Simulation summary

When Se substituting for Br (site 2 of 2) in ScTl2InBr6 (R3) (1 in 18) is calculated with HSE, the computed largest energy gap near the Fermi level is 1.520 eV, the computed gap between the highest occupied and lowest unoccupied levels is 0.928 eV, the total spin moment ms of the cell is 1 Bohr magnetons and the highest spin moment of any atom is 0.257 Bohr magnetons.